Formula	Symmetry	Method	Result
Ca₃Rh₂Au	P4/mmm	r²SCAN	mean Bader charge (Ca) 1.30 e; mean Bader charge (Rh) -1.38 e; mean Bader charge (Au) -1.12 e
Zr3Cu9Al2	Immm	r²SCAN	states at the Fermi level 0.63 per eV per atom
Sr₄Sb₂O₉	P2₁/c	r²SCAN	electron mass (along b) 0.47 m_e; electron mass (at 7° from a) 0.82 m_e; electron mass (at 7° from the normal to the ab plane) 1.1 m_e
CsLiSrI4	P21/m	r2SCAN+rVV10	nearest neighbours (Li–I) 2.66 Å; nearest neighbours (Sr–I) 3.25 Å; nearest neighbours (Cs–I) 3.67 Å
La₂PdAl₂	C2/m	r²SCAN	states at the Fermi level per eV per atom of its element (La 5d) 0.87; states at the Fermi level per eV per atom of its element (La 4f) 0.097; states at the Fermi level per eV per atom of its element (Pd 4d) 0.27; states at the Fermi level per eV per atom of its element (Al 3p) 0.58
EuNi12B6	R-3m	r²SCAN	quadrupole coupling size (B) 0.584 MHz; highest NQR line (B) 0.297 MHz
BaBiS₂F	P4/nmm	r2SCAN+rVV10 shifted to the HSE06 gap	refractive index at long wavelengths 3.11; electronic permittivity 9.68; refractive index at 589 nm 3.91; birefringence at long wavelengths 0.818; birefringence at 589 nm 1.458; onset of direct absorption at 1 per μm 1.33 eV
Y₂H₄Se	R-3m	r²SCAN	nearest neighbours (Y–H) 2.18 Å; nearest neighbours (Y–Se) 2.94 Å